The 197Au Mössbauer effect in AuAsTeO6 [No. 163] was studied in DFT (r2SCAN), where its QS(Au) equals -0.79 mm/s, its EFG tensor eigenvalue Vzz for Au equals -7.41 ×10²¹ V/m² and its ηQ(Au) equals 0.00.
As measured, V2O5 (Pmmn) has a thermal conductivity of 4.4 W/(m K) (298 K). Within DFT (r2SCAN), V2O5 (vanadium pentoxide) [No. 9] (at 300 K) is found to have a phononic part of the thermal conductivity of 2.4 W m⁻¹ K⁻¹, an isotope-pure lattice thermal conductivity (LTC) of 2.4 W m⁻¹ K⁻¹, a lattice thermal conductivity at a grain size of 100 nm of 2.1 W m⁻¹ K⁻¹, a lattice thermal diffusivity αL of 1.1 mm²/s, a CV/V of 2.21 MJ/(m³ K) and a heat-capacity-weighted anharmonic phonon linewidth as a percentage of frequency of 4.0.